Crystal	Space group	Case	Theory	Remark	Result
Mn5Co	P-62m	-	PBEsol	-	single-crystal elastic constant C33 597.0 GPa; single-crystal elastic constant C44 153.4 GPa; Poisson's ratio νH in the Hill approximation 0.289; polycrystalline longitudinal sound velocity 7.553 km/s; aggregate shear-wave velocity VS 4.112 km/s; elastic Debye temperature θD 629.9 K
TaAgCu4	F-43m	-	SevenNet-l3i5 (machine-learned potential)	-	minimum optical phonon frequency ω_min at the Γ point (imaginary modes negative) 77.53 cm⁻¹
Pt2Al	Pmma	+1.5% biaxial strain in the (001) plane	PBEsol	-	V/N 14.7 Å^3/atom
CrV2NbN4	I-4m2	-	PET-OMat-S (machine-learned potential)	-	heat of formation -0.83 eV/atom
FeNi4In5	P4/mmm	-	PBEsol	-	density 9.553 g cm⁻³; nearest-neighbor distance averaged over all atoms 2.687 angstrom; a 3.092 angstrom; cell length c 15.72 angstrom; mean distance d_avg of the 8 nearest atoms from the Ni site 2.684 angstrom
La2Ni4InSi3	P-4m2	-4.5% uniaxial strain along [100], other dimensions held	CHGNet 0.3.0 (machine-learned potential)	-	strain energy Es 13.91 meV per atom; uniaxial stress σ (positive in tension) -6.173 GPa
KScTe2	R-3m	on the lattice of RbScTe2	PBEsol	-	single-crystal elastic constant C33 47.00 GPa; single-crystal elastic constant C44 15.33 GPa; Poisson's ratio νH in the Hill approximation 0.230; polycrystalline longitudinal sound velocity 3.367 km/s; aggregate shear-wave velocity VS 1.993 km/s; elastic Debye temperature θD 205.3 K
RhNi6Au	P4/mmm	-	PET-OMat-S (machine-learned potential)	-	K0 190 GPa
SrYMg4Pt2	Amm2	-2% uniaxial strain along [100]	r2SCAN	-	V/N 22.8 Å^3/atom
MoMnTe4	P-3m1	-	rev-vdW-DF2	-	heat of formation -0.12 eV/atom
La5ScSb6	C2/m	-	r2SCAN	-	V/N 33.7 Å^3/atom
MgP2O6	P-31m	on the lattice of MgAs2O6	HSE06	-	single-crystal elastic constant C33 155.1 GPa; single-crystal elastic constant C44 45.23 GPa; Poisson's ratio νH in the Hill approximation 0.167; polycrystalline longitudinal sound velocity 7.750 km/s; aggregate shear-wave velocity VS 4.902 km/s; elastic Debye temperature θD 746.6 K
FeCo3Ni3	I4mm	-	PBEsol	-	a 2.447 angstrom; cell length c 24.51 angstrom; density 9.249 g cm⁻³; nearest-neighbor distance averaged over all atoms 2.434 angstrom
Co4CuRhAl2	Cmmm	-	rMS-RPBEl	-	DOS within ~0.2 eV of EF 0.560 states/eV per atom; near-EF spin polarization -30.64 %; largest single-site spin moment (m_max) 1.489 μ_B
Fr2AgCl6	Fm-3m	-	r2SCAN	-	computed band gap Eg 0.00 eV
CuCdAlSe3	Cm	-	SevenNet-l3i5 (machine-learned potential)	without LO-TO splitting	highest-frequency Γ mode without LO–TO splitting 351 cm⁻¹